Q: What does HSEsol give for the Lu_Hf–Li_i pair in monoclinic HfO2 (lowest-energy configuration for each charge state) (remark: not checked against measurements)?
A: The algebraically smallest eigenvalue of P_ij, the elastic dipole tensor, in the 0 charge state (positive if the crystal expands) is 4.0 eV, the middle principal value of the elastic dipole tensor P_ij at q = 0 (positive = expands the crystal) is 8.2 eV and the maximum eigenvalue of the elastic dipole tensor P_ij for q = 0 (positive = expansive) is 13.6 eV.

Q: What does r2SCAN meta-GGA give for interstitial H in amorphous In-Ga-Sn oxide (In:Ga:Sn = 1:1:1) (mean over sites) (remark: a learned potential made the glass; not checked against measurements)?
A: The minimum single-hop proton migration barrier to another O, q = +1 is 0.75 eV.

Task: estimate the r2SCAN meta-GGA result for the Mg_Ga–S_As pair in As1 Ga1 (charge 0, C3v symmetry, atom: the defect's Mg, with 1 S and 3 As as neighbours).
Answer: highest single-atom vibrational wavenumber with all other atoms frozen 289 cm⁻¹, Einstein wavenumber along the intermediate principal axis (all other atoms fixed) 289 cm⁻¹ and Einstein wavenumber along the softest principal axis (all other atoms fixed) 274 cm⁻¹

Q: What does r²SCAN+rVV10 give for the band of the Si-H stretch of SiH bonded to three Si (mixed with the antisymmetric Ge-H stretch of GeH3 bonded to Ge; 2 modes per cell) at the reacting site after the step Ge2H6(g) → GeH3* + GeH3* (at two bonded surface atoms (bare Ge and bare Ge)) on otherwise H-covered Si(110) (1.3 nm² cell) (remark: not checked against measurements; the product may have lower forms)?
A: The IR intensity per cell with the field normal to the surface is 5.5 km/mol.

Task: estimate the rev-vdW-DF2 result for the band of the Hf-O stretch of OH bonded to Hf (mixed with the bend of OH bonded to Hf; the 2nd highest in wavenumber of 3 such; one mode per cell) at the reacting site before the step Hf-O-H* + SiH(NMe2)3 → Hf-O-SiH(NMe2)2* + HNMe2 (earlier: HfCl4 binds at O-H and loses Cl as HCl, then H2O replaces the grafted group's Cl with OH, releasing HCl (three times)) on hydroxylated α-cristobalite SiO2(101) (single silanols, 4.9 OH/nm²) (computational cell 1.6 nm² in area) (remark: such values missed their lab check in r2SCAN+rVV10; less sure, as it couples to atoms that were held).
Answer: harm. freq. 609 cm⁻¹

Q: What does r²SCAN+rVV10 give for aniline adsorbed on zinc-blende ZnS(110), with one H2S for each top Zn, a third of them split into SH and H (adsorbed without dissociation, 0.82/nm²) (remark: at best metastable, as a reacted form is lower in r2SCAN+rVV10)?
A: The adsorption-induced deformation energy of the surface is 0.05 eV, the adsorbate strain energy (distortion/interaction analysis) is 0.01 eV, the adsorbate-surface interaction energy relative to the deformed fragments is -0.68 eV and the ΔE_c,nl on adsorption (nonlocal dispersion term) is -0.32 eV.

Task: estimate the r²SCAN molecular dynamics result for one impact of a neutral 25 eV H atom on bare amorphous Al2O3 (incident along the normal, aimed at a point 0.1 Å from the highest Al atom, on a line that passes 0.10 Å from Al 0.5 Å below the top and 1.69 Å from O at the top, slab at 0 K) (remark: one trajectory, not a mean; a learned potential made the glass).
Answer: total kinetic energy of the atoms remaining at the end of the 88 fs trajectory 1.35 eV, increase in potential energy at the end of the 88 fs run 1.70 eV and E_diss (damping into the surrounding solid, end of the 88 fs run) 0.06 eV

Q: What does harmonic transition-state theory on rev-vdW-DF2 give for the reaction Ru(cod)(CO)3* → Ru(cyclo[CCH2CH2CHCHCH2CH2CH])(CO)3* + H* on Ru(0001) precovered with 7.5 CO per nm² (1.59 nm² cell, cod: 1,5-cyclooctadiene) (remark: this method missed its lab check on clean surfaces' barriers; may be too fast, as any rise to the separated fragments isn't counted)?
A: The log10(reaction probability per collision from the gas) at 300 °C, site blocking by the layer ignored is 0.0.

Task: estimate the ωB97X-D3(BJ) result for an intermediate in the insertion reaction ZrF4 + SiF2 → Zr(SiF3)F3 in the gas phase (singlet state, old and new bonds both present).
Answer: Zr-F bond length (bond that breaks during the reaction) 2.27 angstrom, MBO(Zr–F) for the bond broken during the reaction 0.27, Zr-Si internuclear distance for the bond formed in going from reactants to products 2.92 angstrom, Mayer bond order of the Zr–Si bond formed in the reaction 0.08, Si-F internuclear distance for the bond formed in going from reactants to products 1.75 angstrom and Mayer bond order of the Si–F bond formed in the reaction 0.75

Q: What does r²SCAN+rVV10 give for the etch step (*Ge)SiBr3 + HCl(g) → *GeH + SiBr3Cl(g) (HCl breaking the last Si-Ge back bond) on hydrogen-terminated germanium (111) with one Ge-H bond per top-layer atom (simulation box with 1.25 nm² in-plane area) (remark: its k-points omit Γ, so the gap may be too wide)?
A: The vacuum-aligned lowest unoccupied level of the product slab, free of gaseous products is -3.20 eV.

Q: What does r2SCAN meta-GGA give for Ga-doped, O-deficient tetragonal Hf0.25Zr0.75O2 (P42/nmc) with Ga on 6.25% of cation sites and compensating vacancies on 1.56% of O sites (unstressed, disorder represented by a single Zr23Hf7Ga2O63 quasirandom cell) (remark: the same calculation in r2SCAN+rVV10 missed its lab check)?
A: The relative energy with respect to the ferroelectric Pca2_1 phase is 6.3 meV per formula unit.

Task: estimate the HSE06 ΔSCF on r²SCAN geometries result for the Ga_Si–P_C pair in 4H-SiC (4H polytype, charge 0, on the C site with 4 Si at 1.89 Å and the Si site with 4 C at 1.89 to 1.90 Å, atom: C with 3 Si at 1.84 to 1.85 Å and 1 Ga at 1.97 Å, 2.0 Å from the defect) (remark: such values missed their lab check).
Answer: C 1s XPS chemical shift vs. the equivalent site in the defect-free crystal -0.51 eV and C 1s core-level shift with respect to the site-averaged pristine bulk value -0.48 eV

Task: estimate the result of a collision-limit estimate on ωB97M-V//PBE0-D3(BJ) for the gas-phase reaction RuH2(PF3)4 → RuH2(PF3)3 + PF3 (remark: not checked against measurements).
Answer: upper bound on log10(k∞/s⁻¹) at 200 °C -0.8, upper bound on log10(k∞/s⁻¹) at 300 °C 2.8 and upper bound on log10(k∞/s⁻¹) at 400 °C 5.2

Task: estimate the rev-vdW-DF2//r²SCAN+rVV10 result for the reaction O-TaCl4* + H2O → O-TaCl3(OH)* + HCl (co-reactant's ligand exchange; following O-H* + TaCl5 → O-TaCl4* + HCl; the grafted Ta is bonded to one O of the surface; one surface proton has also moved) on OH-functionalized amorphous Ta2O5 (4.7 groups/nm²) (simulation box cross-sectional area: 1.27 nm2) (remark: r2SCAN+rVV10 missed its lab check on barriers; one patch of a glass that a learned potential made; the barrier may be largely the molecule's release from another site; the reference surface relaxed to a lower form).
Answer: ΔE‡ relative to the adsorbed reactants 0.88 eV, saddle-point energy relative to the reactant asymptote 0.02 eV, reverse barrier from the adsorbed products 0.15 eV and overall barrier E_b (biggest climb from any state to a downstream state, up to and including desorption) 1.19 eV

Task: estimate the PBE0-D3(BJ)//ωB97X-D3(BJ) result for a reaction intermediate of TaF5 + Ga(CH3)3 → Ta(CH3)F4 + Ga(CH3)2F (ligand exchange, gas phase) (singlet state, old and new bonds both present) (remark: not checked against measurements).
Answer: relative enthalpy at 298 K (vs. separated reactants) -55.0 kJ mol⁻¹

Q: What does DFT (PBEsol) give for Si diffusion along the coincidence interface between Rh (111) and the Al-terminated (0001) face of α-Al2O3 (3:1 supercell match, relative rotation 30°, with the strain (-2.2% and -2.2%) applied to Al2O3) (remark: the same calculation in r2SCAN missed its lab check; an idealized interface; the cell's two interfaces act on each other across the thin layer)?
A: The ΔE_seg (reference: most stable solute site in bulk Rh, negative = segregation favored) is -0.40 eV.

Q: What does transition-state theory with Eckart tunneling on PBE0-D3(BJ)//ωB97X-D3(BJ) give for the gas-phase ligand substitution of Ir(CH2CHCH2)(CO)3 with SiH3N(CH3)2, giving Ir(N(CH3)2)(CO)3 and releasing SiH3CH2CHCH2 (remark: not checked against measurements; a far lower saddle may exist)?
A: The log10(k_∞/cm³ molecule⁻¹ s⁻¹) at 100 °C is -33.2, the log10(k_∞/cm³ molecule⁻¹ s⁻¹) at 200 °C is -29.8, the log10(k_∞/cm³ molecule⁻¹ s⁻¹) at 300 °C is -27.6 and the log10(k_∞/cm³ molecule⁻¹ s⁻¹) at 400 °C is -25.9.

Task: estimate the HSE06 hybrid DFT result for interstitial H near the interface of SiO2 on GaN(1-100) (4.6 Å into the amorphous SiO2 from interface 1, bonded to 1 O at charge +1, bonded to 1 Si at charge -1) (remark: one site in one model; its depth differs with its charge; this method missed its lab check).
Answer: effective correlation energy U_eff at charge state 0 -1.81 eV

Task: estimate the ωB97M-V//PBE0-D3(BJ) result for the gas-phase reaction Sr(Me-amd)2 + H2O → Sr(OH)(Me-amd) + HMe-amd (Me-amd: N,N'-dimethylacetamidinato) (remark: not checked against measurements).
Answer: reaction Gibbs free energy at 298 K and 1 bar 16 kJ mol⁻¹, reaction Gibbs free energy at 500 K and 1 bar 4 kJ mol⁻¹ and reaction Gibbs free energy at 700 K and 1 bar -8 kJ mol⁻¹

Task: estimate the HSE06 hybrid DFT result for the Mg_Al–Y_Al pair in Al1 N1 (lowest-energy configuration for each charge state) (remark: not checked against measurements).
Answer: Ω_rel for q = +1 with E_F at the valence-band maximum 16.8 Å³, V_rel (q = +1, E_F = CBM) 23.8 Å³, ∂E^f/∂ε_biax, (001) plane, tensile ε > 0, q = +1, E_F = VBM -331 meV/%, rate of change of the formation energy with uniaxial-stress tensile strain along [100], q = +1, Fermi energy at the valence band edge, lowest value over orientations -134 meV/% and max. dE_f/dε over orientations (uniaxial stress ∥ [100], tensile ε > 0, q = +1, E_F = E_VBM) -97 meV/%

Task: estimate the r²SCAN+rVV10 result for bare Rh(100) following fluorine adsorption, 0.9 × 10¹⁴ cm⁻² F added (periodic surface cell, 1.15 nm² in area) (remark: from a provisional projection; its electronic state is in doubt).
Answer: ICOHP_avg,before of retained Rh–Rh back bonds for surface Rh that ends up bonded to 1 added F -1.33 eV and post-modification mean ICOHP of surviving Rh-Rh back bonds at surface Rh bonded to 1 added F -1.21 eV

Task: estimate the r²SCAN+rVV10 result for a free-standing Hf0.5Zr0.5O2 slab (parent phase: tetragonal P42/nmc, orientation: (100), cation layers: 8) (3.6 × 3.6 × 5.2 Å cell setting, Hf/Zr ordered in alternate layers, 1 excess O bound as peroxide per 37 Å² of each surface) (remark: not checked against measurements; it may have no barrier to the lower form; only metastable).
Answer: ⟨d_bond⟩ in cation layer 7 from the higher-E_vac face 2.170 angstrom and ⟨d_bond⟩ in cation layer 8 from the higher-E_vac face 2.098 angstrom

Task: estimate the r²SCAN+rVV10 result for bare Ag(111) following hydrogen adsorption, 27.8 × 10¹⁴ cm⁻² H added (periodic surface cell, 0.86 nm² in area) (remark: a rebuilt layer, which a real surface needn't reach; from a provisional projection).
Answer: average H-Ag ICOHP for added H bonded to 4 Ag (at least one of them more than 0.6 Å above the H) -1.04 eV and average order of the H–Ag bonds as given by ICOBI for introduced hydrogen (coordinated by 4 Ag, at least one exceeding its height by more than 0.6 Å) 0.13

Q: What does PBEsol on HSE06 geometries give for the point defect W_C in C (Fd-3m, #227) (charge 0, spin 1, about Td symmetry, nucleus: C with 4 C at 1.53 to 1.55 Å, 4.38 Å from the atom with the most spin, mean of 12 alike)?
A: The carbon-13 contact hyperfine coupling is 1.46 MHz, the ¹³C anisotropic hyperfine parameter b (A∥ = a + 2b) is 0.22 MHz and the ∫(ρ↑ − ρ↓) dV over the atom's Voronoi cell is 0.001 electrons.

Q: What does RPBE//rev-vdW-DF2 give for the surface reaction MoF5_ads → MoF4_ads + F_ads on Mo(110) with 10.7 × 10¹⁴ cm⁻² of preadsorbed O (slab area 1.12 × 10⁻¹⁴ cm² per cell) (remark: the layer rearranges into a higher form than its reference, and a lower one may exist; an adsorbed state may be short-lived; it may split as it lands; the layer has a lower arrangement that the search missed; the barrier may be too high, as the path starts above the reactants' lowest state)?
A: The activation barrier relative to the adsorbed reactant is 1.22 eV.

Task: estimate the r2SCAN meta-GGA result for an O atom (bonded to 2 In and 1 Ga; 2.85 Å from the defect) at an O vacancy holding one H (charge -1; as H on metal; the missing O was bonded to 2 In and 1 Ga; nearest metals In at 1.9 Å, In at 1.9 Å, Ga at 1.9 Å, In at 3.3 Å and Ga at 3.5 Å) in amorphous indium gallium oxide with an atomic In:Ga ratio of 1:2 (remark: not checked against measurements; a learned potential made the glass; metals trap two of the electrons, and in HSE06 such forms are almost never as stable as charge +1; without the cell's charged background, about 0.2 eV higher per unit of positive charge; with the core hole its sign may differ).
Answer: initial-state O 1s core-level shift (CLS) from the mean O binding energy in the defect-free film -0.48 eV and initial-state oxygen 1s core-electron binding energy minus that of the same atom without the defect 0.05 eV

Q: What does rev-vdW-DF2 give for SiH3SiH2SiH2 adsorbed on the Si-terminated (110) face of Mo3Si after preadsorption of 3.0 CO species per nm² (slab area 1.35 × 10⁻¹⁴ cm² per cell) (remark: this method missed its lab check on clean surfaces; an adsorbate has partly split)?
A: The adsorption energy penalty vs. the clean surface (positive = weaker binding) is 0.07 eV.

Q: What does r²SCAN on HSE06 geometries give for the F_O–Zr_Y pair in bixbyite Y2O3 (q = -1, S = 1/2, 6-fold coordinated Y site with a mean O–Y distance of 2.28 Å, approximate C1 symmetry)?
A: The summed spin population Σρ(F) is 0.00 electrons, the summed spin population Σρ(O) is 0.37 electrons, the summed spin population Σρ(Y) is 0.62 electrons and the summed spin population Σρ(Zr) is 0.01 electrons.

Q: What does LAK with a full core hole on r²SCAN geometries give for an O atom (neighbours Zn at 2.04 Å (which has 5 O), In at 2.08 Å (5 O), In at 2.14 Å (6 O), Zn at 2.22 Å (5 O)) in amorphous indium zinc oxide with an atomic In:Zn ratio of 2:1 (sample 1, generated by quenching, no defect introduced, smeared by 1 eV, energy axis anchored to the peak position measured for ZnO) (remark: such values missed their lab check; a learned potential made the glass)?
A: The O K-edge onset energy (σ = 0.25 Mb) is 531.24 eV, the E_centroid (O K-edge XAS, 528–548 eV) is 538.40 eV, the X-ray absorption peak energy E_p (O K edge, 1st of 5 peaks) is 532.6 eV, the O K-edge XAS peak position (peak 2 of 5) is 534.5 eV, the position of the 3rd of 5 oxygen K-edge X-ray absorption peaks is 539.2 eV and the O K-edge XAS peak position (4th of 5 peaks) is 541.7 eV.

Task: estimate the harmonic transition-state theory on RPBE//rev-vdW-DF2 result for the reaction C2* → 2 C* on Si/Ti-terminated Ti5Si3(0001) (remark: the program warned about an electronic state; an adsorbed atom has sunk below the surface).
Answer: log10 of the forward rate constant in s⁻¹ at 200 °C 9.6, log10 of the forward rate constant in s⁻¹ at 300 °C 10.2, log10 of the forward rate constant in s⁻¹ at 400 °C 10.7 and log10 of the reverse rate constant in s⁻¹ at 300 °C, per site at unit coverages -19.8

Q: What does PBEsol + harmonic transition-state theory on rescaled r²SCAN geometries and vibrations give for interstitial P (P_i) diffusion in Ni1 Si1 (Pnma, #62) (P on the Si site with that atom kicked out in the ground state, along the fastest diffusion direction, [010], PH3 and H2 at 1 bar each, assuming a dilute solution and no compound formation) (remark: not checked against measurements; the lowest interstitial has a host atom off its site, which may take a high barrier to reach; in the undisturbed crystal it would dissolve less, bind to vacancies much more strongly and perhaps move faster; one saddle of the network is mostly a move of host atoms, with an assumed prefactor; reaching this path from the most stable site may cost more)?
A: The base-10 logarithm of the permeability in atoms per meter per second at 100 °C is -29.8, the base-10 logarithm of the permeability in atoms per meter per second at 400 °C is -6.5 and the base-10 logarithm of the permeability in atoms per meter per second at 800 °C is 4.4.

Task: estimate the r²SCAN+rVV10 result for the ligand transfer F* + Ga(CH3)3 → CH3* + GaF(CH3)2, which hands CH3 to a top In atom (originally bonded to 6 F) on InF3(01-12) (1.17 nm² cell) (remark: not checked against measurements).
Answer: overall reaction energy, separated reactants to separated products 0.28 eV, energy of the adsorbed product state with respect to the separated reactants -1.31 eV and E_des of the gaseous product 1.59 eV